Si(100)-(2×1), with one Cl on each dimer atom, surface Si atom (bonded to 3 Si, and to C of the adsorbate; 1.9 Å below the adsorbate-free surface's top heavy atom) beside reacted GaEt3 (split into C4H10ClGa (with Cl from the slab, with no bond to the surface) and C2H5 (on Si)), coverage 0.85 per nm² by r²SCAN+rVV10 (remark: other products may be lower) => smallest bond length d(Si–Si) 2.37 Å, d_max(Si–Si) 2.40 Å, distance from surface Si to the bonded C atom of the adsorbate 1.88 Å